harmonic transition-state theory on r²SCAN+rVV10//rev-vdW-DF2 run on reaction Mo((CH3)3CN)* → Mo(CH3C(CH2)(CH3)N)* + H* on Mo/N-terminated β-Mo2N(001) (remark: the same calculation in rev-vdW-DF2 missed its lab check on barriers) finished: log10(k_rev/s⁻¹) at 300 °C, per site at unit coverages = 4.9
harmonic transition-state theory on RPBE//rev-vdW-DF2 run on the reaction SiH4* + F* → SiH3* + HF* on Mo(110) precovered with 7.1 F per nm², 1.12 nm² cell (remark: the layer rearranges into a higher form than its reference, and a lower one may exist; an adsorbed state may be short-lived; only an estimate, as no saddle converged) finished: log10(k_rev/s⁻¹) at 300 °C, per site at unit coverages = 9.4
harmonic transition-state theory on RPBE//rev-vdW-DF2 run on NH2* → NH* + H* on Ru(0001) at a NH precoverage of 5.9 nm⁻², 1.02 nm² cell (remark: counts from the reactant's rearranged layer) finished: log10(k_rev/s⁻¹) at 300 °C, per site at unit coverages = 1.2
harmonic transition-state theory on RPBE//rev-vdW-DF2 run on SiBr3CH3* → SiBr2CH3* + Br* on the Si-terminated C54-TiSi2(111) surface finished: log10(k_rev/s⁻¹) at 300 °C, per site at unit coverages = 3.0, log10 of the reactive sticking probability at 300 °C = -13.7
harmonic transition-state theory on RPBE//rev-vdW-DF2 run on SiHF3* → SiF3* + H* on Rh(111) (remark: it probably has a faster way to split; no saddle was found on the path) finished: log10(k_rev/s⁻¹) at 300 °C, per site at unit coverages = 4.4, log10 of the reactive sticking probability at 300 °C = -3.5
harmonic transition-state theory on optB88-vdW//rev-vdW-DF2 run on dissociation of CH3NH2* into CH2NH2* and H* on Si-terminated hexagonal MoSi2(10-11) (remark: the same calculation in rev-vdW-DF2 missed its lab check on barriers; the surface itself rearranges) finished: log10(k_rev/s⁻¹) at 300 °C, per site at unit coverages = 0.1
harmonic transition-state theory on rev-vdW-DF2 run on the reaction SiBr3I* → SiBr3* + I* on Si-terminated TaSi2(10-12) (remark: this method missed its lab check on barriers; the surface itself rearranges) finished: log10(k_rev/s⁻¹) at 300 °C, per site at unit coverages = -2.8
harmonic transition-state theory on r²SCAN+rVV10//rev-vdW-DF2 run on the reaction chain-C6* → CCCC* + C2* on Al/Co-terminated CoAl(110), chain-C6: a chain of bare carbon atoms (remark: the same calculation in rev-vdW-DF2 missed its lab check on barriers; the program warned about an electronic state; the barrier may be too low, as DFT didn't follow the whole path; the slab's lower magnetic state isn't used) finished: log10(k_rev/s⁻¹) at 300 °C, per site at unit coverages = 0.9